Computed values

Compound & System & Functional & Remark & Result \\
\hline
bare C54-TiSi2(001) & surface Si atom (bonded to 2 Si and 4 Ti, and to Si of the adsorbate; 0.1 Å above the adsorbate-free surface's top heavy atom) beside intact adsorbed Si(OEt)4, coverage 0.64 per nm² & r²SCAN ΔSCF on r²SCAN+rVV10 geometries & its lab check passed, but had no case like this; the thin slab distorts; the surface is metastable, as it has a lower form & core-level Si 2p3/2 binding energy (from the Fermi level, calibrated to one measured line) 99.05 eV; core-level Si 2p3/2 binding-energy shift (relative to the substrate's own line) 0.08 eV; initial-state part of the Si 2p3/2 shift (relative to the substrate's own line) 0.13 eV; final-state (screening) part of the Si 2p3/2 shift (relative to the substrate's own line) -0.05 eV \\
clean (10$\bar{1}$0) surface of β-Si$_3$N$_4$ & surface Si atom (bonded to 3 N, and to C of the adsorbate; 0.3 Å above the adsorbate-free surface's top heavy atom) beside reacted aniline (split into C6H6N (on Si) and H (on N)), coverage = 0.76/nm2 & PBEsol ΔSCF on r²SCAN+rVV10 geometries & its lab check passed, but had no case like this; other products may be lower & core-level Si 2p3/2 binding energy (from the vacuum level of the adsorbate-free surface, calibrated to one measured line) 107.78 eV; core-level Si 2p3/2 binding-energy shift (relative to the substrate's own line) 0.50 eV \\
dried amorphous SiO2, with strained, exposed Si and 1.4 free OH per nm² & surface Si atom (bonded to 4 O, and to Cl of the adsorbate; 1.4 Å below the adsorbate-free surface's top heavy atom) beside intact adsorbed HfCp2Cl2, coverage 0.69 per nm² & r²SCAN ΔSCF on r²SCAN+rVV10 geometries & its lab check passed, but had no case like this; one small patch, and a learned potential made the glass; the surface is metastable, as it has a lower form & core-level Si 2p3/2 binding energy (from the vacuum level of the adsorbate-free surface, calibrated to one measured line) 109.53 eV; core-level Si 2p3/2 binding-energy shift (relative to the substrate's own line) 0.72 eV; initial-state part of the Si 2p3/2 shift (relative to the substrate's own line) 1.25 eV; final-state (screening) part of the Si 2p3/2 shift (relative to the substrate's own line) -0.53 eV \\
(2×1)-reconstructed Si(100) surface with each dimer atom capped by one H & surface Si atom (bonded to 3 Si, and to V of the adsorbate; 0.1 Å below the adsorbate-free surface's top heavy atom) beside the adsorbed product of the step Si-H* + VOCl3 → Si-VOCl2* + HCl, coverage = 0.85/nm2 & HSE06 ΔSCF on r²SCAN+rVV10 geometries & its lab check passed, but had no case like this; the product may have lower forms & core-level Si 2p3/2 binding energy (from the vacuum level of the adsorbate-free surface, calibrated to one measured line) 104.06 eV; core-level Si 2p3/2 binding-energy shift (relative to the substrate's own line) 0.15 eV \\
hydroxylated m-HfO$_2$($\bar{1}$11) with terminal and bridging OH coverages of 2.3 and 2.3 nm⁻² & Si atom (bonded to 4 Br, and to 2 O of the surface) of intact adsorbed SiBr4, coverage = 0.76/nm2 & HSE06 ΔSCF on r²SCAN+rVV10 geometries & its lab check passed, but had no case like this; partly dissociated, with a bond stretched by over 18%; at best metastable, as a reacted form is lower & core-level Si 2p3/2 binding energy (from the vacuum level of the adsorbate-free surface, calibrated to one measured line) 108.00 eV \\
bare Ir(111) & Si atom (in SiH; bonded to H, and to 3 Ir of the surface) of the adsorbed product of the step SiH3* → SiH2* + H* (earlier: SiH4 dissociates at its bond to H), coverage 0.98 per nm² & r²SCAN ΔSCF on r²SCAN+rVV10 geometries & its lab check passed, but had no case like this; one H had left the Si atom beforehand, which the equation doesn't show; the product may have lower forms & core-level Si 2p3/2 binding energy (from the Fermi level, calibrated to one measured line) 99.60 eV \\
bare Si$_{0.5}$Ge$_{0.5}$(100) slab with surface dimers buckled in a p(2 × 2) pattern & surface Si atom (bonded to 2 Si and Ge, and to N of the adsorbate; 0.7 Å below the adsorbate-free surface's top heavy atom) beside intact adsorbed N2H4, coverage = 0.82/nm2 & HSE06 ΔSCF on r²SCAN+rVV10 geometries & one random arrangement of the alloy & core-level Si 2p3/2 binding energy (from the vacuum level of the adsorbate-free surface, calibrated to one measured line) 104.83 eV; core-level Si 2p3/2 binding-energy shift (relative to the substrate's own line) 0.60 eV \\
bare NiSi(010), in the setting Pnma, whose b is the shortest axis & Si atom (in C3H9Si; bonded to 3 C, and to Si of the surface) of reacted SiMe3(NHSiMe3) (split into C3H9Si (on Si) and C3H10NSi (on Si)), coverage 0.44 per nm² & r²SCAN ΔSCF on r²SCAN+rVV10 geometries & its lab check passed, but had no case like this; the thin slab distorts; the surface is metastable, as it has a lower form; other products may be lower & core-level Si 2p3/2 binding energy (from the Fermi level, calibrated to one measured line) 99.59 eV; core-level Si 2p3/2 binding-energy shift (relative to the substrate's own line) 0.02 eV; initial-state part of the Si 2p3/2 shift (relative to the substrate's own line) -1.01 eV; final-state (screening) part of the Si 2p3/2 shift (relative to the substrate's own line) 1.03 eV \\